Within LDA, RuNiCuAl₃ (space group P4mm) is found to have a volume of 12.4 Å³/atom. Within HSE06, Ca₂SrWO₆ (space group C2/m) is found to have a volume of 14.0 Å³/atom. In₅GaP₅As (space group P3m1) was studied in PBEsol0, where its calculated smallest direct gap equals 1.521 eV. V₂CSn (space group R-3m) was studied in HSE06, where its formation energy equals -0.40 eV/atom. Within SCAN0, CsTlIn₂I₄ (space group P2/m) (+1% uniaxial strain along [010], other dimensions held) is found to have a calculated band gap of 3.48 eV. RuRh₄Al₅ (space group P4/mmm) was studied in HSEsol, where its volume equals 12.8 Å³/atom. Within PET-MAD-S 1.6+D3(BJ) (machine-learned potential), In₂Al₂PAs₃ (space group P-4m2) (+1% biaxial strain in the (110) plane) (remark: without LO-TO splitting) is found to have a highest zone-center phonon of 381 cm-1. Hf2TiZr6Ag3 (space group Cmmm) (+1.5% biaxial strain in the (001) plane) was studied in PBEsol, where its density of states within about 0.4 eV of the Fermi level equals 0.858 states/eV per atom, its energy relative to the unstrained cell equals 3.104 meV/atom and its mean in-plane stress, positive in tension equals 1.425 GPa. YAuP₂ (space group I-4m2) (on the lattice of YNiP2) was studied in r2SCAN, where its mean distance to the nearest neighbour equals 2.322 Å and its mean distance from the Au site to its 4 nearest neighbours equals 2.280 Å. Within AM05, Co₂MnNiB₂ (space group Fmm2) is found to have a density of states within about 0.4 eV of the Fermi level of 0.855 states/eV per atom, a spin polarisation near the Fermi level of -33.34 % and a largest spin moment on one atom of 2.614 μB. Within PET-OMAD-S (machine-learned potential), Nb₅W (space group Cmmm) is found to have a volume of 17.2 Å³/atom. SnPd₂Cu (space group Fm-3m) was studied in r2SCAN, where its volume equals 15.4 Å³/atom.